Computed values

We ran B3PW91 on double perovskite CoFeLa2O6 in #148 (-1.5% uniaxial strain parallel to [0001]) and found that its calculated band gap is 3.02 eV. We ran HSE on GaCo2CuTe4 in #121 (remark: not the ground state; doubtful) and found that its calculated band gap is 0.00 eV. When BeCd3Te4 in #160 is calculated with GGA-PBEsol, the calculated band gap is 0.95 eV. We ran N12 on Bi4In2CuAu in #156 ((0001) biaxial strain, ε∥ = +1%, ε⊥ = 0) and found that its calculated band gap is 0.00 eV. When CdBaO2 in #129 is calculated with LDA, the calculated band gap is 0.86 eV. When WO3 (phase not stated) at ambient pressure is measured, the band gap is 2.8 eV (indirect, approximate). When beta-tungsten trioxide in #60 (pressurized to 8 GPa) is calculated with r2SCAN+SOC, the calculated band gap is 1.97 eV. When Cu2Ga2Sr3O5Se2 in #139 is calculated with HSE, the calculated band gap is 1.10 eV. When MoWFe2S8 in #44 is calculated with OFR2, the calculated band gap is 0.00 eV. When In3ZnAsSe4 in #1 (ordered P1 structure with 44% unlike-atom pairs) is calculated with GW (G0W0@r2SCAN), the calculated band gap is 1.72 eV. We ran HSE on TiWSi2C4 in #156 (ordered P3m1 structure with 20% unlike-atom pairs) and found that its calculated band gap is 0.00 eV. When AgIn3As2Te2 in P-4m2 (+2.25% shear strain between [001] and [100]) is calculated with HSE (remark: doubtful: the gap is so narrow that the bands may be crossed or inverted), the calculated band gap is 0.11 eV. When Cu6MnCr in #123 is calculated with TPSS (remark: not the ground state), the calculated band gap is 0.00 eV. We ran HISS on AgK5O2Se in #123 (uniaxially strained by +2% along [001], zero transverse strain) and found that its calculated band gap is 3.25 eV. When Ag2CuF4 in Cmce (-0.5% biaxial strain in the (001) plane) is calculated with HSE (remark: doubtful: the step to a band edge, which was taken from another method's bands, may not hold here), the calculated band gap is 2.57 eV. When uranium nitride chloride in #129 is calculated with HSE06+D3(BJ) (remark: doubtful), the calculated band gap is 0.87 eV. When Pt2TiS5Se in #8 (-0.75% uniaxial strain parallel to [100]) is calculated with r2SCAN+D3(BJ), the calculated band gap is 0.79 eV. When C4H6AuF6N2P in #205 (+1% uniaxial strain parallel to [110]) is calculated with HSE06+D3(BJ) (remark: doubtful: the cells may differ in a second way, such as a distortion that only some of them made, so their differences needn't come from the stated change), the calculated band gap is 5.87 eV. When stannite Cu2HgSiTe4 in I-42m is calculated with r2SCAN0, the calculated band gap is 1.62 eV. We ran r²SCAN on Al2In6Sb3As5 in #160 (pressurized to 2 GPa) and found that its calculated band gap is 0.00 eV. We ran CAM-B3LYP on Ga2SeS in #10 and found that its calculated band gap is 4.70 eV. We ran DD-RSH-CAM on Ti2P2O9 in P21/c (+0.8% uniaxial strain along [010]) and found that its calculated band gap is 7.40 eV. We ran HSE on V4CoSe8 in C2/m (on the lattice of Ti4CoSe8) and found that its calculated band gap is 0.00 eV. When SnPt2Se6 in C2/m is calculated with HSE06+D3(BJ), the calculated band gap is 0.97 eV. We ran HSE06+D3 on Al2Ca2Se3Te2 in #164 and found that its calculated band gap is 2.52 eV. When ZnY2Pd3 in P4/mmm (+2% biaxial strain in the (001) plane, other dimensions held) is calculated with HSE, the calculated band gap is 0.00 eV. Experimentally, NbLa3O7 (phase not stated) has a band gap of 3.9 eV (powder). When NbLa3O7 in #63 is calculated with HSE, the calculated band gap is 4.35 eV. We ran MS0 on UAs2O6 in #164 and found that its calculated band gap is 1.57 eV. When Ca2C in #225 is calculated with sX-LDA, the calculated band gap is 0.53 eV. When C12H8N2Te4 in #2 (pressurized to 1 GPa) is calculated with HSE06+D3(BJ), the calculated band gap is 0.00 eV. When CaRuO4 in I41/amd is calculated with r2SCANh, the calculated band gap is 2.10 eV. In the lab, LaCu5 (Haucke compound, P6/mmm) shows a band gap of 0 eV (a metal, no gap). We ran HSE on LaCu5 in F-43m and found that its calculated band gap is 0.00 eV. When GaB5P6 in P3m1 (-1.5% biaxial strain in the (10-10) plane) is calculated with HSE, the calculated band gap is 0.00 eV.